Computed values

Calculations on the ligand transfer F* + SiFCl3 → Cl* + SiF2Cl2, which hands Cl to a top La atom (originally bonded to 9 F) on LaF3(0001) slab (1.33 nm² surface cell) with ωB97M-V//r²SCAN+rVV10 (remark: not checked against measurements) yield an E(most strongly bound state found) − E(separated reactants) of -1.51 eV.
With r²SCAN, we obtain for an H atom (of a hydroxyl; nearest O at 0.969 and 2.32 Å; its O has Ga at 2.08 Å (which has 6 O), In at 2.11 Å (5 O), In at 2.46 Å (5 O)) at interstitial H (charge -1; as a hydroxyl; nearest metals In at 2.4 Å, Ga at 2.5 Å, Ga at 2.7 Å, In at 2.8 Å and In at 2.8 Å) in amorphous In-Ga-Zn oxide (In:Ga:Zn = 1:4:1) (remark: such values missed their lab check, which had only other elements; a learned potential made the glass; metals trap two of the electrons, and in HSE06 such forms are almost never as stable as charge +1; includes a lasting rearrangement of the glass) a NQCC C_Q for ²H of 0.287 MHz and a quadrupolar asymmetry parameter η_Q of 0.05.
Calculations on Zr on Al's site next to interstitial H in wurtzite AlN (P63mc) (charge 0, atom: N with 3 Al at 1.86 to 1.91 Å and 1 Zr at 2.05 Å, 2.1 Å from the defect) with HSE06 ΔSCF on r²SCAN geometries (remark: such values missed their lab check) yield a N 1s core-electron binding energy shift (ΔCEBE) relative to the pristine lattice of -0.24 eV.
Calculations on Si on Hf's site next to W on Hf's site in monoclinic HfO2 (P21/c) (charge 0, spin 1, about C1 symmetry) with HSE yield a total hafnium spin population of 0.05 electrons, a total oxygen spin population of 0.41 electrons, a total silicon spin population of 0.01 electrons and a total tungsten spin population of 1.53 electrons.
Calculations on an O atom (bonded to 2 In and 2 Zn; 2.42 Å from the defect) at interstitial H (charge -1; as H on metal; nearest metals Zn at 1.7 Å, Zn at 1.8 Å, In at 2.9 Å, Zn at 3.0 Å and Zn at 3.2 Å) in In-Zn-O in the amorphous phase (In:Zn at. ratio 1:2) with HSE06 on r²SCAN geometries (remark: such values missed their lab check; a learned potential made the glass; usually not the lowest form at this charge) yield a ¹⁷O C_Q of 1.57 MHz.
Calculations on one He atom captured by the Pd monovacancy in Pd2Si (P-62m) (energetically preferred site on the palladium sublattice, helium adjacent to 5 Si and 12 Pd) with r²SCAN+rVV10 on rescaled r²SCAN geometries (remark: not checked against measurements) yield a binding energy E_b between the vacancy and the He interstitial (zero-point vibrations omitted, positive if binding is favourable) of 1.53 eV and a trapping energy of interstitial helium at the vacancy (positive if trapping is favourable, including r2SCAN zero-point energy) of 1.53 eV.
Calculations on Hf0.5Zr0.5O2:(Al,P) in the polar Pca2₁ phase, on 3.12% and 3.12% of cation sites respectively (zero stress, single Hf15Zr15AlPO64 SQS, homogeneous polarization switching via the tetragonal phase) with r²SCAN+rVV10 (remark: this method missed its lab check; the tetragonal structure is distorted; real films switch at far lower fields) yield an E_c,int from the path's maximum slope, forward direction of 43.6 MV/cm and an intrinsic switching field from the maximum slope of the energy path, backward of 18.2 MV/cm.
Calculations on an O atom (bonded to 2 In and 1 Ga; 2.72 Å from the defect) at an O vacancy (charge +2; the missing O was bonded to 2 In and 2 Ga; nearest metals In at 1.8 Å, Ga at 2.1 Å, In at 2.2 Å, Ga at 2.6 Å and Ga at 3.4 Å) in amorphous In-Ga oxide (In:Ga = 2:1) with r²SCAN (remark: such values missed their lab check; a learned potential made the glass; includes a lasting rearrangement of the glass) yield a ¹⁷O C_Q of 4.35 MHz and a quadrupolar asymmetry parameter η_Q of 0.14.
Calculations on an O atom (bonded to 2 In and 1 Ga; 3.79 Å from the defect) at an O vacancy with one H 2.1 Å away (charge -1; as H on metal; the missing O was bonded to 1 In and 2 Ga; the metals nearest to the vacant site are Ga at 1.4 Å, In at 1.7 Å, Ga at 2.5 Å, Ga at 3.4 Å and Ga at 3.4 Å) in amorphous In-Ga oxide (In:Ga = 1:1) with LAK on r²SCAN geometries (remark: such values missed their lab check; a learned potential made the glass; the structure isn't a minimum in HSE06; metals trap two of the electrons, and in HSE06 such forms are almost never as stable as charge +1) yield a ¹⁷O C_Q of 4.51 MHz.
With B3LYP-D4/C-PCM, we obtain for the second transition state in the aqueous cleavage of the Ge-Ge bond of GeH(GeH3)2-GeH3 (a cluster model of germanium) by OH⁻ with N(CH3)4⁺ (3 further explicit waters, etchant at 1 mol/L, its parts already together, direct path with no adduct; at this point: H transfer) an internuclear distance of the scissile Ge–Ge bond to the leaving group of 4.217 Å and a magnitude of the imaginary frequency ν‡ of 1362 1/cm.
With HSE06 on r²SCAN geometries, we obtain for interstitial Rh in a-SiCN:H with 21 at.% H (E_F at midgap) (remark: not checked against measurements; the glass is a bond-switching model; no lower charge was tried; the guest binds to a flaw of the glass in some cells) an energetically favoured charge state of -1 e.
With r²SCAN+rVV10, we obtain for the band of the bend of OH bonded to Si (mixed with the rock of CH3 bonded to N; antisymmetric N-C stretch of CH3 bonded to N; the higher in wavenumber of 2 such; one mode per cell) at the reacting site after the step O-SiMe3* + ZrCp(NMe2)3 → O-Zr(C5H5)(NMe2)2* + SiMe3(NMe2) (earlier: SiMe3(NMe2) binds at O-H and loses NMe2 as HNMe2) on Q³ α-cristobalite SiO2(101) surface (4.9 SiOH nm⁻²) (cell area 1.6 nm²) (remark: the product may have lower forms) a share of the assigned vibration in the band of 52 %.
With r²SCAN ΔSCF on r²SCAN+rVV10 geometries, we obtain for a C atom (in C4H9O; bonded to 3 H and C; one of 3 alike) of reacted Hf(OtBu)4 (split into C12H27HfO3 (on O) and C4H9O (on Mo)) on 0.5 ML O(3-fold hollow)/Mo(110)-(2×1) (surface concentration Γ = 0.55 nm⁻²) (remark: not checked against measurements; other products may be lower) a core-level C 1s binding-energy shift (relative to C bonded to 3 H and C in gaseous Hf(OtBu)4, after adding the adsorbate-free surface's work function) of -0.66 eV, an initial-state part of the C 1s shift (relative to C bonded to 3 H and C in gaseous Hf(OtBu)4, after adding the adsorbate-free surface's work function) of 1.01 eV and a final-state (screening) part of the C 1s shift (relative to C bonded to 3 H and C in gaseous Hf(OtBu)4, after adding the adsorbate-free surface's work function) of -1.67 eV.
With RPBE at r²SCAN's lattice, we obtain for S on As's site next to a vacancy of Ga in CuAu-I ordered InGaAs2 (P-4m2) (In and Ga in alternate (001) planes (the real alloy is mostly random), charge -2, Cs symmetry, local vibrational mode: the 2nd highest of 2) a harmonic vibrational frequency (64-site supercell, single k-point) of 287 1/cm.
With B2GP-PLYP-D3(BJ)//ωB97X-D3(BJ), we obtain for the gas-phase dissociative ionization e⁻ + Se(NH2)(OtBu) → Se(NH2)⁺ + OtBu + 2 e⁻ (remark: not checked against measurements) a thermodynamic energy threshold E_thr at 0 K of 10.86 eV.
Calculations on vanadium at a substitutional site in Hf (P6_3/mmc) with r²SCAN (remark: not checked against measurements) yield a dissolution energy of V, referenced to bulk V of 0.76 eV.